Computed values

crystal & symmetry & functional & remark & formation enthalpy [eV atom⁻¹] \\
\hline
Ba3Sc2Cu2O5Te2 & I4/mmm & BEEF-vdW & - & -2.39 \\
tetragonal NiAlGe & P4/nmm & DFT-r2SCAN & - & -0.34 \\
rhombohedral TiZr₅C₃ & R3 & DFT (LDA) & doubtful: it includes the strain energy of another functional's geometry & -0.60 \\
tetragonal ordered Zr₀.₂₅Ti₀.₇₅N & I4/mmm & WC & doubtful: it includes the strain energy of another functional's geometry & -2.11 \\
tetragonal ScTaO₄ & I4̄m2 & DFT-r2SCAN & - & -3.46 \\
tetragonal BaCaSbF & P4/nmm & SevenNet-l3i5+D3(BJ) (machine-learned potential) & doubtful: it relaxed to a cell whose proportions differ from the given one's by over 8% & -2.05 \\
TiPtAuZn & I-4m2 & MACE-MPA-0 (machine-learned potential) & doubtful: it relaxed to a cell whose proportions differ from the given one's by over 8% & -0.53 \\
Ga3PAsSb & Cm & DFT-r2SCAN & - & -0.37 \\
Sc2RuIr & Fm-3m & DFT-r2SCAN & - & -0.92 \\
Ba3Zn3SbAs2H3 & R3 & TM & doubtful: the cell isn't fully relaxed & -0.74 \\
tetragonal Y₂NiZnC & P4/mmm & r2SCAN+rVV10 & - & -0.41 \\
trigonal La₄Lu₂O₉ & P3̄m1 & DFT-PBEsol & - & -3.45 \\
rhombohedral NaAlHfPbO₆ & R3 & DFT-HSE06 & - & -2.32 \\
cubic Cr₃W₅ & Im3̄m & rMS-RPBEl & - & 0.09 \\
trigonal In₅AlSb₆ & P3m1 & DFT-PBEsol & - & -0.06 \\
cubic Ba₃SnN & Pm3̄m & vdW-DF-cx & doubtful: it includes the strain energy of another functional's geometry & -0.67 \\